First-principles data

compound, symmetry, theory, reciprocal of the direction-averaged inverse hole effective mass [m_e]
Ag3SnP7, "P2_1/m, monoclinic", PBEsol, 0.525